Within DFT-r2SCAN, an O atom (neighbours Zn at 1.92 Å (which has 4 O), Zn at 1.94 Å (4 O), In at 2.20 Å (4 O), In at 2.30 Å (6 O); 2.79 Å from the defect) at an O vacancy (charge +1; the missing O was bonded to 1 In, 1 Ga and 2 Zn; nearest metals Ga at 1.9 Å, In at 2.0 Å, Zn at 2.0 Å, Zn at 2.8 Å and Zn at 2.9 Å) in a-InGaZnO (In:Ga:Zn = 5:1:6) (remark: not checked against measurements; a learned potential made the glass; it may ionize in a larger cell; this form is never the stable one in HSE06) is found to have a contact hyperfine parameter for O-17 of -38.6 MHz, a principal ¹⁷O hyperfine coupling constant of smallest magnitude of -30.7 MHz, an intermediate-magnitude ¹⁷O A-tensor principal component of -30.8 MHz and a ¹⁷O hyperfine principal value (largest in magnitude) of -54.3 MHz.

Within DFT-PBEsol, polar orthorhombic (Pca21) HfO2 with Ce on 6.25% of the cation sites ((111) film at +2% biaxial strain, one quasi-random Hf30Ce2O64 cell, uniform polarization reversal with the polar and spacer layers swapping roles) (remark: not checked against measurements; another path to the same state is lower) is found to have a ΔE_sw (switching barrier) of 58.1 meV per formula unit.

Within RPBE ΔSCF on r²SCAN+rVV10 geometries, an O atom (in C4O4W; bonded to C, and to Ru of the surface; one of 2 alike) of the adsorbed product of the step W(CO)5* → W(CO)4* + CO* (earlier: W(CO)6 dissociates at its bond to CO) on bare (0001)-oriented ruthenium surface (coverage 0.99 per nm²) (remark: its lab check passed, but had no case like this; the product may have lower forms) is found to have a BE(O 1s) relative to the Fermi edge with single-line experimental calibration of 531.00 eV.

A Zn atom (bonded to 4 O and 1 H; to 4 O without the defect; 1.74 Å from the defect) at interstitial H (charge -1; as H on metal; nearest metals Zn at 1.6 Å, Zn at 1.7 Å, Ga at 2.5 Å, Ga at 2.8 Å and In at 3.5 Å) in InGaZnO4 in the amorphous state was studied in HSE06 on r²SCAN geometries (remark: such values missed their lab check; a learned potential made the glass; usually not the lowest form at this charge; includes a lasting rearrangement of the glass), where its nuclear quadrupole coupling constant C_Q of ⁶⁷Zn equals 27.4 MHz.

hydrogen interstitial near the heterointerface of an amorphous HfO2 film on amorphous InGaZn4O7 (5.8 Å into the amorphous HfO2 from interface 2, bonded to 1 O at charge +1, bonded to 2 Hf at charge -1) was studied in TASK (remark: one site in one model; a metastable level in HSE06; the same calculation in HSE06 missed its lab check), where its E_t − E_v (0/-1), a-InGaZn4O7 equals 1.31 eV.

Within PBEsol at r²SCAN's lattice, C on Si's site next to P on Si's site in alpha-quartz SiO2 (P3221) (charge +1, C1 symmetry) is found to have a mean separation of the defect's carbon atom from 3 neighbouring oxygen atoms of 1.286 Å and a d_min(P–O) at the defect of 1.474 Å.

Within DFT-PBEsol, Pca2₁ HfO2 with 12.5% V on cation sites and 6.25% N on anion sites (stress-free, one quasi-random Hf28V4O60N4 cell, uniform polarization reversal through the tetragonal structure) (remark: the same calculation in r2SCAN+rVV10 missed its lab check; the tetragonal structure is distorted; real films switch at far lower fields) is found to have an intrinsic coercive field for forward switching, from the steepest slope of the energy path of 36.9 MV/cm and a homogeneous-switching coercive field from the path's steepest slope, backward of 19.6 MV/cm.

B-doped wurtzite Ga0.75Sc0.25N with B on 16.7% of cation sites (stress-free, one quasi-random Ga28Sc12B8N48 cell) was studied in DFT (LDA) (remark: not checked against measurements), where its kt² equals 6.4 %.

an isolated pair of neutral Sb and Te atoms (lowest electronic state found) was studied in scalar-relativistic r²SCAN, where its energy spacing of the two most stable electronic configurations identified at an interatomic distance of 0.35 Å equals 0.01 eV, its energy spacing of the two most stable electronic configurations identified at an interatomic distance of 0.4 Å equals 0.58 eV, its energy spacing of the two most stable electronic configurations identified at an interatomic distance of 0.7 Å equals 0.27 eV, its energy spacing of the two most stable electronic configurations identified at an interatomic distance of 0.9 Å equals 0.02 eV and its energy spacing of the two most stable electronic configurations identified at an interatomic distance of 1 Å equals 0.86 eV.

Within RPBE//rev-vdW-DF2, SiBr2Cl2(ads) → SiBrCl2(ads) + Br(ads) on hexagonal MoSi2(10-11) (Si termination) (remark: the surface itself rearranges) is found to have an energy of the activated complex relative to the reactant in the gas phase of 1.20 eV.

Within LAK on r²SCAN geometries, an O atom (bonded to 1 Ga and 3 Zn; 3.73 Å from the defect) at interstitial H (charge -1; as H on metal; nearest metals Zn at 1.7 Å, Zn at 1.8 Å, Ga at 2.5 Å, Zn at 3.1 Å and Ga at 3.3 Å) in amorphous GaZnO_x (Ga/Zn = 1/1) (remark: such values missed their lab check; a learned potential made the glass; usually not the lowest form at this charge) is found to have a ¹⁷O NMR quadrupolar coupling parameter C_Q of 2.68 MHz.

the reaction Ti(N(CH3)2)(Cp)* → Ti(N(CH3)2)* + (Cp)* on Si-terminated C49-TiSi2(021) (axes a < c < b) was studied in r²SCAN+rVV10//rev-vdW-DF2 (remark: the same calculation in rev-vdW-DF2 missed its lab check), where its reaction barrier measured from the adsorbed reactant equals 1.64 eV.

atomic H on Cp-precovered Rh(111) (1.3 Cp/nm²) (1.57 nm² cell) was studied in RPBE//rev-vdW-DF2 (remark: the same calculation in rev-vdW-DF2 missed its lab check on clean surfaces), where its E_f [reference species: H2(g)] equals -0.37 eV.

An ordered monolayer of the thiol C2H6S (R-SH → RS* + ½ H2, R = ethyl) on bare (110)-oriented tungsten surface (4.04 molecules per nm², 2 per cell) was studied in r²SCAN+rVV10 on rev-vdW-DF2 geometries (remark: this kind of calculation missed its lab check; such changes were mostly too negative), where its work function change upon coating equals -2.22 eV.

gaseous TaI4 (10 Pa in 100 Pa of N2) was studied in unimolecular rate theory on CCSD(T)//PBE0-D3(BJ) (remark: the same calculation in ωB97M-V missed its lab check on main-group rates), where its upper bound on the total one-step unimolecular decomposition rate constant, as log10(k/s⁻¹), at 100 °C equals -25.1, its upper bound on the total one-step unimolecular decomposition rate constant, as log10(k/s⁻¹), at 200 °C equals -16.6, its upper bound on the total one-step unimolecular decomposition rate constant, as log10(k/s⁻¹), at 300 °C equals -11.3, its upper bound on the total one-step unimolecular decomposition rate constant, as log10(k/s⁻¹), at 400 °C equals -7.7 and its T at which k_uni,max = 0.01 s⁻¹ (upper bound, all one-step unimolecular decomposition channels) equals 680 °C.

Within LAK on r²SCAN geometries, an In atom (neighbours O at 2.06, 2.10, 2.12, 2.21 and 2.21 Å; nearest metal Ga at 3.12 Å; 2.29 Å from the defect) at an O vacancy (charge +2; the missing O was bonded to 2 In and 2 Ga; nearest metals Ga at 2.2 Å, In at 2.3 Å, In at 2.5 Å, Ga at 2.8 Å and Zn at 3.3 Å) in a-InGaZnO (In:Ga:Zn = 4:1:1) (remark: such values missed their lab check, which had only other elements; a learned potential made the glass; includes a lasting rearrangement of the glass) is found to have a ¹¹⁵In NQCC (C_Q) of -215 MHz and a η_Q of 0.85.

gaseous Hf(NH2)(NMe2) (name: amido(dimethylamido)hafnium) was studied in ωB97X-D3(BJ), where its center–ligand internuclear distance R(Hf–N) equals 2.008 Å and its angle subtended at Hf by two N atoms equals 130 deg.

Within CCSD(T)//ωB97X-D3(BJ), the gas-phase dissociation SiCpH2 → SiH2 + Cp (remark: not checked against measurements) is found to have a D_0 of 2.05 eV.

Within a collision-limit estimate on ωB97M-V//PBE0-D3(BJ), the gas-phase reaction MoO2Cl2(NCMe) → MoO2Cl2 + MeCN (NCMe: acetonitrile) (remark: not checked against measurements; at the collision or kT/h limit) is found to have a log10 of the upper limit to the high-pressure-limit rate constant (s⁻¹) at 200 °C of 13.0.

the gas-phase reaction GaEt3(py) → GaEt3 + pyridine (py: pyridine) was studied in r²SCAN-D4//PBE0-D3(BJ) (remark: this method missed its lab check), where its bond dissociation enthalpy at 298 K equals 82.2 kJ mol⁻¹.

The reaction SiHCl(g) + H* → SiH2Cl* (insertion in a surface bond) at a surface Ge atom next to Si on Si(001)-2x1:H (2.36 nm² cell) was studied in ωB97M-V//r²SCAN+rVV10 with a CCSD(T) cluster correction (remark: not checked against measurements), where its adsorption energy of the reactant before it reacts (negative values mean binding) equals -0.76 eV and its reaction energy relative to the separated reactants equals -2.52 eV.

N adatom on clean m-ZrO2(-111) (coverage 0.75 per nm²) was studied in ωB97M-V//r²SCAN+rVV10 (remark: not checked against measurements; a bond of the surface opens), where its adsorption energy E_ads (negative = exothermic) equals -1.90 eV and its adsorption energy relative to ½ N2 equals 3.10 eV.

Within r²SCAN+rVV10, Si-doped monoclinic ZrO2 (P21/c) with 6.25% of cation sites substituted (stress-free, one quasi-random Zr30Si2O64 cell) is found to have an angle between the a and c axes of the monoclinic cell (β) of 100.1 deg and a volume per cation of 35.10 Å^3.

Within DD-RSH-CAM, Ag on Si's site in 4H-SiC (P63mc) (on the 2b site with 4 C neighbours at a mean 1.89 Å) is found to have a minimum stable charge state of -3 e.

[Ge(C6H4O2)(OH)3]- (solvent: water) (trigonal bipyramidal, singlet, ligand bound by 2 phenolic O; ligand, in any protonation state: catecholate) was studied in ωB97M-V/SMD//B3LYP-D4 with no outer waters, where its intrinsic atomic orbital (IAO) charge of the Ge atom equals 1.70 e, its intrinsic atomic orbital charge on the catecholate ligand equals -1.17 e, its ⟨q_IAO⟩ of the OH ligands equals -0.51 e and its IAO partial charge of the most positively charged hydrogen atom equals 0.401 e.

Within ωB97M-V//ωB97X-D3(BJ), gaseous Co(CO)(N2) (name: carbonyl(dinitrogen)cobalt) (remark: not checked against measurements) is found to have an AIE of 6.50 eV.

Within RPBE, a 3-atom Ta cluster on bare β-Mo2N(001) (lowest form found, unreacted with the surface) (remark: the same calculation in r2SCAN+rVV10 missed its lab check; rests on an intact structure that is metastable against reacting with the surface) is found to have a cluster binding energy per atom vs. separated adatoms on the surface (positive = bound) of 0.52 eV, an energy to remove one atom from the cluster as an isolated adatom of 1.01 eV, an E_form per atom (vs. bulk metal) of 1.55 eV and a per-atom atomization energy of the supported cluster, to free atoms and the bare surface of 5.92 eV.

Within B2GP-PLYP-D3(BJ)//ωB97X-D3(BJ), gaseous SnMe3(NMe2) (name: (dimethylamido)trimethyltin) (remark: not checked against measurements) is found to have a vertical ionization energy of 7.60 eV and an AIE of 6.98 eV.

Within DFT (LDA), tetragonal (P42/nmc) ZrO2 with Ca on 3.12% of the cation sites and compensating vacancies on 1.56% of the O sites (clamped to the polar phase's (111) plane at +2% biaxial strain, in its own lowest orientation, one quasi-random Zr31CaO63 cell) (remark: the same calculation in r2SCAN+rVV10 missed its lab check; the tetragonal cell is distorted, and is tetragonal only on average) is found to have a ΔE relative to the polar Pca2_1 film of 0.7 meV per formula unit.

Within DFT-r2SCAN, interstitial O at the asymmetric 33.6° grain boundary (-2 -13 5)/(-3 -3 2) (Σ33) in bcc Mo (site ranked 37 of 90 from the most stable by a learned potential, 0.72 solute atoms per nm²) (remark: not checked against measurements) is found to have an E_seg relative to the most stable site in bulk Mo (negative if bound) of -1.77 eV.

An O atom (bonded to 2 Ga and 1 Zn at 1.83 to 2.01 Å) in a-InGaZnO (In:Ga:Zn = 1:4:1) (defect-free, quenched sample 2) was studied in HSE06 on r²SCAN geometries (remark: such values missed their lab check; a learned potential made the glass; the sign means little, as η is near 1), where its ¹⁷O NMR quadrupolar coupling parameter C_Q equals -3.81 MHz.

Within HSE06 on r²SCAN+rVV10 geometries, monoclinic (P21/c) Hf0.5Zr0.5O2 with La on 12.5% of the cation sites, Ge on 6.25% of the cation sites and compensating vacancies on 3.12% of the O sites (stress-free, one quasi-random Hf13Zr13La4Ge2O62 cell) (remark: not checked against measurements) is found to have a HOMO energy relative to the polar Pca2_1 phase, anion-aligned of 0.23 eV and a ΔE_C relative to the polar Pca21 phase (aligned at the anions) of -0.12 eV.